Simulation summary

Ni<sub>3</sub>RhTe<sub>8</sub> (space group R-3) | r²SCAN | formation energy: -0.23 eV/atom
LiCuSiS<sub>3</sub> (space group Cc) | r²SCAN+rVV10 | shear modulus: 28 GPa | Young's modulus: 74 GPa
Ca<sub>15</sub>OsO<sub>16</sub> (space group P4/mmm) | r²SCAN | shear modulus: 81 GPa | Young's modulus: 200 GPa
Ti<sub>2</sub>TaOs<sub>2</sub>Au<sub>2</sub> (space group I4/mmm) | r²SCAN | density: 15.74 g/cm³ | energy above competing phases: 112 meV/atom | cohesive energy: 6.22 eV/atom | states at Fermi level: 0.78 per eV per atom
Ti<sub>2</sub>Ge<sub>2</sub>N (space group P6<sub>3</sub>/mmc) | r²SCAN, harmonic | lowest optical phonon at Γ (negative if imaginary) by r2SCAN: 61 cm⁻¹ | highest phonon at Γ without the LO shift by r2SCAN: 562 cm⁻¹ | lowest phonon among the waves that double the cell (negative if imaginary) by r2SCAN: 37 cm⁻¹ | most imaginary phonon (negative, or 0 if there is none) by r2SCAN: 0 cm⁻¹ | top of the phonon spectrum by r2SCAN: 562 cm⁻¹ | mean phonon frequency by r2SCAN: 267 cm⁻¹
CuPt-ordered InGaAs2 (space group R3m) | r²SCAN+rVV10 | shear modulus: 36 GPa | Young's modulus: 90 GPa
AuCd-type MoIr, (001)-oriented surface | r²SCAN | work function: 5.02 eV
Mo2SiC (space group P63/mmc) | r²SCAN | volume: 12.8 Å³/atom
ordered Mg<sub>0.25</sub>Hg<sub>0.75</sub>Te (space group P-43m) | HSE06 with spin-orbit coupling | calculated band gap: 0.47 eV
Ni17Cd6Sn3 (space group P-3), (0001) surface, slab: large | RPBE | adsorption energy of H by RPBE: 0.61 eV
copper metaborate (space group I-42d, tetragonal) | r²SCAN+U | density: 4.00 g/cm³ | energy above competing phases: -53 meV/atom; vs measured: density 3.859 g/cm³ (298 K)
CaLuAl3O7 (space group P-1) | HSE | formation energy: -3.22 eV/atom